First-principles data

NbFe2In (Fm-3m, No. 225) by GGA-PBEsol => density of states N(E) averaged over approximately EF ± 0.2 eV 0.325 states/eV per atom, average electron speed at the Fermi level 1.676 10⁵ m/s, Voigt–Reuss–Hill shear modulus 104.4 GPa, aggregate Young's modulus Y (VRH) 269.1 GPa, elastic constant C11 342.1 GPa, elastic constant C12 148.2 GPa
Sr2CuO3 (distrontium cuprate) (Immm, No. 71), (010) biaxial strain, ε = -1% by GGA-PBEsol => density of states N(E) averaged over approximately EF ± 0.2 eV 0.113 states/eV per atom, elastic strain energy 1.904 meV per atom, mean in-plane stress (negative in compression) -2.196 GPa